Computed values

Formula, Symmetry, Case, Method, Remark, Result
AuSn5P4, I4/mmm, -, SG4, -, density of states within about 0.2 eV of the Fermi level 0.393 states/eV per atom
rhombohedral Al3B4N6As, "R3m, rhombohedral", -, r2SCAN, -, energy of formation -0.81 eV/atom
A15 Nb3Si, -, "Bi-on-Si substitution, 6.25% Bi-doped", HSE06, -, density of states within about 0.4 eV of the Fermi level 0.787 states/eV per atom
(010)-oriented orthorhombic VWGeSi3 surface, "Amm2, orthorhombic", 6.8 Å thick film, r2SCAN, doubtful: it includes the strain energy of another functional's geometry, surface energy 2.04 J/m2
(100)-oriented orthorhombic Ba2MgAsSb surface, "Cmc21, orthorhombic", 4.7 Å thick film, HISS+SOC, -, ionization energy 2.79 eV
rhombohedral Ta7Rh6, "R-3m, rhombohedral", -, PET-MAD-S 1.6 (machine-learned potential), without LO-TO splitting, top optical phonon 330 cm-1
(10-10)-oriented hexagonal Ca3NiIn3Ge2 surface, "P-62m, hexagonal", 18.9 Å thick film, PBEsol, -, surface energy 0.99 J/m2
YIn6, -, "thin (100)-oriented layer, about 10 Å thick, with tin in place of the outermost indium", r2SCAN, -, work function 4.31 eV